free-standing rutile (P42/mnm) TiO2(100) slab with 5 cation layers, bare | r2SCAN+rVV10 (remark: not checked against measurements) | surface stress fxx (x along the 2.95 Å cell edge, tensile > 0) 1.99 N/m | diagonal component of the surface stress tensor perpendicular to the 2.95 Å lattice vector (tension taken as positive) -1.25 N/m | shear surface stress abs(f12) (axis 1 along the 2.95 Å lattice vector) 0.06 N/m